First-principles data

With PBE0-D3(BJ)//ωB97X-D3(BJ), we obtain for the gas-phase dissociative ionization e⁻ + GeCpCl3 → GeCpCl2 + Cl⁺ + 2 e⁻ (remark: not checked against measurements) a thermodynamic energy threshold E_thr at 0 K of 16.84 eV.